1. Ca3LaSn2 (P-3m1, no. 164): GGA-PBEsol density of states within about 0.4 eV of the Fermi energy 0.543 states/eV per atom
2. B2 cobalt aluminide (Pm-3m, no. 221), v_Al⁰ defect, 32 atoms per supercell: GGA-PBEsol (remark: doubtful: the average over energy may be far from the value at the Fermi level itself, and can even change the other way) density of states within about 0.4 eV of the Fermi energy 0.412 states/eV per atom
3. SnCdSe2 (P4/mmm), Ga substituting for Cd, 1 in 8: TPSS density of states within about 0.4 eV of the Fermi energy 0.192 states/eV per atom
4. ThCr2Si2-type BaRh2As2: GGA-PBEsol density of states within about 0.4 eV of the Fermi energy 0.643 states/eV per atom
5. Sn2Si4C5Ge (Pm, no. 6): AM05 density of states within about 0.4 eV of the Fermi energy 0.087 states/eV per atom
6. tetragonal chromium monoboride, (110) facet, 6.1 Å thick layer: GGA-PBEsol density of states within about 0.4 eV of the Fermi energy 0.691 states/eV per atom
7. Th3Al2 (P4/mbm, no. 127), Y_Th defect (14-fold site), 1/18 substitution: r2SCAN+SOC (remark: doubtful: the cells may differ in a second way, such as a distortion that only some of them made, so their differences needn't come from the stated change) density of states within about 0.4 eV of the Fermi energy 1.107 states/eV per atom
8. FeNi4 (C2/m, no. 12): r²SCAN density of states within about 0.4 eV of the Fermi energy 0.948 states/eV per atom, spin polarization near the Fermi level -69.90 %, maximum spin magnetic moment on a single atom 3.134 Bohr magnetons
9. half-Heusler MnPtSn (F-43m), Zn substituting for Mn, 1 in 8: LDA density of states within about 0.4 eV of the Fermi energy 0.561 states/eV per atom, spin polarization near the Fermi level -14.62 %, net spin magnetic moment per cell 25.13 Bohr magnetons, maximum spin magnetic moment on a single atom 3.588 Bohr magnetons
10. NiCu (Pm-3m), Ge substituting for Cu, 25% Ge: GGA-PBE density of states within about 0.4 eV of the Fermi energy 0.661 states/eV per atom
11. Ge4Si3C (P3m1): GFN1-xTB (tight binding) density of states within about 0.4 eV of the Fermi energy 0.106 states/eV per atom
12. Li2Ga (Cmcm, no. 63): GGA-PBEsol density of states within about 0.4 eV of the Fermi energy 0.254 states/eV per atom
13. Heusler LiPd2Ge (Fm-3m), neutral Pd-on-Ge antisite, 32-atom cell: GGA-PBEsol density of states within about 0.4 eV of the Fermi energy 0.441 states/eV per atom
14. TaMoS4 (P-6m2, no. 187), Re_Ta defect, 1/4 substitution: r²SCAN density of states within about 0.4 eV of the Fermi energy 0.143 states/eV per atom
15. trinickel tetrasulfide (Ni3S4) (Fd-3m, no. 227), v_S⁰ defect, 28 atoms per supercell: r²SCAN density of states within about 0.4 eV of the Fermi energy 0.508 states/eV per atom
16. Sn4As3 (R-3m, no. 166): GGA-PBE (remark: doubtful: the average over energy may be far from the value at the Fermi level itself, and can even change the other way) density of states within about 0.4 eV of the Fermi energy 0.349 states/eV per atom
17. InTe (Fm-3m), neutral N interstitial, 32-atom cell: GGA-PBEsol density of states within about 0.4 eV of the Fermi energy 0.405 states/eV per atom
18. WRuIr2O8 (Pmmm, no. 47), v_O⁰ defect (next to 2 Ir and 1 Ru), 24 atoms per supercell: GGA-PBE density of states within about 0.4 eV of the Fermi energy 0.507 states/eV per atom
19. Li2NaHg (Fm-3m): RPBE density of states within about 0.4 eV of the Fermi energy 0.431 states/eV per atom
20. yttrium hexaboride (YB6) (Pm-3m, no. 221), C_B defect, 16.7% C-doped: GGA-PBEsol density of states within about 0.4 eV of the Fermi energy 0.238 states/eV per atom
21. PtNi2CuAl6 (P3m1, no. 156), Sn_Al defect (next to 6 Ni), 1/18 substitution: r²SCAN density of states within about 0.4 eV of the Fermi energy 0.199 states/eV per atom
22. HfMoC (P3m1, no. 156), Zr_Hf defect, 1/9 substitution: RPBE density of states within about 0.4 eV of the Fermi energy 0.617 states/eV per atom
23. CoPdNi (P-3m1, no. 164), Zn_Co defect, 12.5% Zn-doped: GGA-PBEsol density of states within about 0.4 eV of the Fermi energy 1.277 states/eV per atom, spin polarization near the Fermi level -65.60 %, net spin magnetic moment per cell 19.23 Bohr magnetons, maximum spin magnetic moment on a single atom 1.799 Bohr magnetons
24. RhCuAl4 (I422, no. 97), Al_Cu⁰ defect, 24 atoms per supercell: PW91 density of states within about 0.4 eV of the Fermi energy 0.423 states/eV per atom